Calculated properties

r²SCAN predicts that L10 MnGa has a width of the photon-energy range with indefinite permittivity of 0.00 eV, a chroma C* of 2, a L* value of 74, an a* (CIE 1976 L*a*b*) of 2, a b* value of 0.0 and a minimum plasma frequency over polarization directions of 3.20 eV.
r²SCAN+rVV10 gives Y₂SiTe in I4₁/amd a density of 5.09 g cm⁻³, an energy relative to competing phases of 65 meV/atom, an E_coh of 5.26 eV per atom and an electronic DOS g(EF) of 0.13 per eV per atom.
r²SCAN+rVV10 gives La2Ce2O7 in Fd-3m a heat of formation of -3.73 eV per atom.
r²SCAN+rVV10 gives Si₂Se in Cmcm a net magnetization of 0.00 μB per atom.
r²SCAN gives L11 NiCu a spin polarization of the current (negative for minority spin) of 0.00 %, an ωp,min over all directions of 5.25 eV, a maximum directional plasma frequency ωp,max of 5.92 eV, a ρλ product of 7.8 10⁻¹⁶ Ω m², a resistivity × electron MFP, best axis of 7.1 10⁻¹⁶ Ω m² and a ρλ along the worst axis of 9.9 10⁻¹⁶ Ω m².
r²SCAN predicts that YAuO3 in Pbcm has a modulus of rigidity of 49 GPa and a Young's modulus E of 130 GPa.
r²SCAN predicts that Na2Sn3 in Fdd2 has a modulus of rigidity of 9 GPa and a Young's modulus E of 23 GPa.
r²SCAN predicts that La(CN₂)Br in P2₁/m has a B0 of 78 GPa.
HSE06, harmonic predicts that the copper chromium oxide CuCr₂O₄ in I4₁/amd has an average O phonon frequency (HSE06) of 494 1/cm.
r²SCAN with independent particles and r²SCANh's gap, at long wavelengths predicts that monoclinic Cu2GeS3 in Cc (gap: own, wavelength: 589, thickness: 500) has a n(0) (IPA) of 3.045 and a Δn(ω→0) in the IPA of 0.109.
r²SCAN gives the (100) surface of RhPb₂ intermetallic in I4/mcm a surface energy σ of 0.55 J/m^2.
r²SCAN predicts that YMgZn₄ intermetallic in P6/mmm has a Fermi-surface variation of the superconducting energy gap Δ calculated with r2SCAN of 45 %, a ξ_clean (r²SCAN) of 527 nm, a λL (clean limit, r2SCAN) of 42 nm, a λ⟨ω²⟩ of 115.9 meV² and a logarithmic moment ω_log of the Eliashberg spectral function at the r2SCAN level of 11.9 meV.
PBEsol gives CaPd₂Au₄ intermetallic in I4/mmm a density of 13.71 g cm⁻³, an energy relative to competing phases of -7 meV/atom and an electronic DOS g(EF) of 0.34 per eV per atom.
strained cells' stresses (r²SCAN+rVV10) gives the potassium gallium antimonide KGaSb₄ in Pnma (temperature: 600, carriers: electrons, doping: 19) a P-wave modulus (AMSET input) of 51 GPa.
r²SCAN predicts that NdPd₂Sn₂ intermetallic in P4/nmm has a width of the photon-energy range with indefinite permittivity of 0.00 eV, a chroma C* of 10, a L* value of 74, an a* (CIE 1976 L*a*b*) of 3, a b* value of 10 and a minimum plasma frequency over polarization directions of 4.58 eV.
r²SCAN gives the (21̄1̄1) surface of aluminum tungsten oxide Al₂WO₆ in P3̄1m a surface energy σ of 1.66 J/m^2.
r²SCAN predicts that the titanium telluride Ti₅Te₄ in I4/m has a density of 5.97 g cm⁻³, an energy relative to competing phases of -83 meV/atom, an E_coh of 4.40 eV per atom and an electronic DOS g(EF) of 0.52 per eV per atom.
an optimally tuned hybrid with spin-orbit coupling gives Ag2BeSiS4 in I-4 a computed energy gap of 3.89 eV.
r²SCAN0 predicts that scheelite-type BaWO4 in I41/a has a computed min. direct gap of 7.63 eV, a density of 6.40 g cm⁻³ and an energy relative to competing phases of -92 meV/atom. Experiment gives BaWO4 (I41/a) a density of 6.35 g/cm³ (tetragonal).
r²SCAN gives Ti5Sn2 in C2/m a density of 6.20 g cm⁻³, an energy relative to competing phases of 32 meV/atom, an E_coh of 4.61 eV per atom and an electronic DOS g(EF) of 0.73 per eV per atom.
r²SCAN gives CaSO4 in P6222 a high-frequency relative permittivity of 2.34, a lowest zone-center optical phonon frequency of 42 1/cm, a maximum zone-center phonon frequency with LO-TO splitting of 1240 1/cm and an average frequency of the IR-active modes of 233 1/cm. Measurements on CaSO4 (anhydrite, Cmcm) find an electronic permittivity of 2.5 (polycrystal, optical frequencies).
r²SCAN predicts that Zr₂PS₂ in R3̄m has a B0 of 37 GPa.
r²SCAN predicts that the (210) surface of Be2Si2As3P in C2 has a surface energy σ of 1.10 J/m^2.
r²SCAN predicts that the neodymium iridium silicide NdIrSi₃ in I4mm (remark: 4f moments left out) has a net magnetization of 0.00 μB per atom.